Computed values

r2SCAN+rVV10 gives TiSeTe (C2/m) a density of states within about 0.2 eV of the Fermi level of 0.282 states/eV per atom.
HSE06 hybrid DFT predicts that NiSn (P63/mmc) has a density of states within about 0.2 eV of the Fermi level of 0.387 states/eV per atom and a mean Fermi velocity of 9.612 10⁵ m/s.
HSE12s+SOC gives ScCoAl5 (P4/mmm) a density of states within about 0.2 eV of the Fermi level of 0.249 states/eV per atom.
SG4 predicts that ScZrNi4Al2 (P-6m2) has a density of states within about 0.2 eV of the Fermi level of 0.750 states/eV per atom.
HSE06 hybrid DFT gives ordered Mo2CSi0.5Ge0.5 (P-6m2) a density of states within about 0.2 eV of the Fermi level of 0.449 states/eV per atom, a shear modulus (Hill average) of 83.56 GPa, a Young's modulus (Hill average) of 225.1 GPa, an elastic constant C11 of 339.3 GPa, an elastic constant C12 of 174.2 GPa and an elastic constant C13 of 208.1 GPa.
r2SCAN meta-GGA gives Pt5Al (Cmmm) a density of states within about 0.2 eV of the Fermi level of 0.774 states/eV per atom.
AM05 gives VMnFeSn (F-43m) a density of states within about 0.2 eV of the Fermi level of 0.279 states/eV per atom and a mean Fermi velocity of 2.161 10⁵ m/s.
BEEF-vdW predicts that ordered TiS0.5Se1.5 (Pm) (+3% uniaxial strain along [100]) has a density of states within about 0.2 eV of the Fermi level of 0.252 states/eV per atom, an energy relative to the unstrained cell of 0.367 meV/atom and a uniaxial stress, positive in tension of 0.321 GPa.
LDA (VWN) predicts that Pt5AlSn (P4/mmm) has a density of states within about 0.2 eV of the Fermi level of 0.460 states/eV per atom.
HSE06 hybrid DFT predicts that Sr2PtPd (Fm-3m) (on the lattice of Ca2PtPd) has a density of states within about 0.2 eV of the Fermi level of 0.063 states/eV per atom.
SOGGA11 gives Sc2RuCo (Fm-3m) (remark: doubtful: the average over energy may be far from the value at the Fermi level itself, and can even change the other way) a density of states within about 0.2 eV of the Fermi level of 0.743 states/eV per atom.
GGA-PBEsol predicts that YScSi (P4/nmm) has a density of states within about 0.2 eV of the Fermi level of 1.224 states/eV per atom, a shear modulus (Hill average) of 51.92 GPa, a Young's modulus (Hill average) of 128.2 GPa, an elastic constant C11 of 124.4 GPa, an elastic constant C12 of 62.38 GPa and an elastic constant C13 of 42.43 GPa.
DFT-LDA predicts that hexagonal MnPtGa (P63/mmc) has a density of states within about 0.2 eV of the Fermi level of 0.692 states/eV per atom, a spin polarisation near the Fermi level of -35.02 % and a largest spin moment on one atom of 3.437 μB.
r2SCAN meta-GGA gives BaIrTe (P-6m2) a density of states within about 0.2 eV of the Fermi level of 0.814 states/eV per atom, a Drude plasma energy (mean over directions) of 3.990 eV, a Drude plasma energy (in the basal plane) of 4.811 eV, a Drude plasma energy (along c) of 1.215 eV, a resistivity times mean free path, ρλ (mean over directions) of 17.08 10⁻¹⁶ Ω m² and a resistivity times mean free path, ρλ (in the basal plane) of 12.31 10⁻¹⁶ Ω m².
MS-PBEl gives Ti2AgIn (P4/mmm) a density of states within about 0.2 eV of the Fermi level of 0.617 states/eV per atom, a mean Fermi velocity of 4.096 10⁵ m/s, a spin polarisation near the Fermi level of 21.16 % and a largest spin moment on one atom of 0.866 μB.
r2SCAN+rVV10 predicts that ordered Mg0.5Zn0.5Pd (P4/mmm) has a density of states within about 0.2 eV of the Fermi level of 0.236 states/eV per atom and a mean Fermi velocity of 10.20 10⁵ m/s.
HSE06 hybrid DFT predicts that Y3RuNi2 (P4/mmm) has a density of states within about 0.2 eV of the Fermi level of 0.469 states/eV per atom.
r2SCAN meta-GGA gives ZrAgZn2 (Fm-3m) a density of states within about 0.2 eV of the Fermi level of 0.425 states/eV per atom and a mean Fermi velocity of 5.438 10⁵ m/s.
r2SCAN meta-GGA predicts that TaTi3 (I4/mmm) (on the lattice of TaAl3) has a density of states within about 0.2 eV of the Fermi level of 1.333 states/eV per atom, a mean Fermi velocity of 2.880 10⁵ m/s, a Drude plasma energy (mean over directions) of 5.507 eV, a Drude plasma energy (in the basal plane) of 4.926 eV, a Drude plasma energy (along c) of 6.516 eV and a resistivity times mean free path, ρλ (mean over directions) of 6.321 10⁻¹⁶ Ω m².
WC gives Nb2Pt (I4/mcm) a density of states within about 0.2 eV of the Fermi level of 0.965 states/eV per atom.
rev-vdW-DF2 gives CaNb2Ru3 (P4/mmm) a density of states within about 0.2 eV of the Fermi level of 0.498 states/eV per atom.
r2SCAN+SOC gives Y4NS3 (I4/mmm) a density of states within about 0.2 eV of the Fermi level of 0.354 states/eV per atom.
WC predicts that Lu2SiS (R-3m) (on the lattice of Sc2SiS) has a density of states within about 0.2 eV of the Fermi level of 0.317 states/eV per atom and a mean Fermi velocity of 4.434 10⁵ m/s.
HSE06 hybrid DFT gives Ti3NiPd2Ge3 (Amm2) (+4.5% uniaxial strain along [100]) a density of states within about 0.2 eV of the Fermi level of 0.317 states/eV per atom, an energy relative to the unstrained cell of 13.23 meV/atom and a uniaxial stress, positive in tension of 6.741 GPa.